Calculated properties

We ran DD-r2SCAN on interstitial H complexed with Si-site B (Hᵢ–B_Si) in 3C-SiC (minimum-energy configuration at every charge state) (remark: not checked against measurements) and found that its P_min (q = 0), lowest principal value of the elastic dipole tensor Pij (P > 0 for expansion) is -8.2 eV, its second-largest principal component of the elastic dipole tensor for charge state 0 (positive if the defect expands the lattice) is -8.2 eV and its largest eigenvalue of the defect force-dipole tensor at charge 0 (positive when the defect expands the lattice) is 10.7 eV.
We ran HSE06 on interstitial H complexed with Si-site P (Hᵢ–P_Si) in zinc blende Si₀.₅Ge₀.₅ (space group F-43m) (alloy with ordered site occupancies, energetically preferred defect structure taken separately for each charge) (remark: not checked against measurements) and found that its P_min (q = 0), lowest principal value of the elastic dipole tensor Pij (P > 0 for expansion) is -0.2 eV, its second-largest principal component of the elastic dipole tensor for charge state 0 (positive if the defect expands the lattice) is -0.2 eV and its largest eigenvalue of the defect force-dipole tensor at charge 0 (positive when the defect expands the lattice) is 2.5 eV.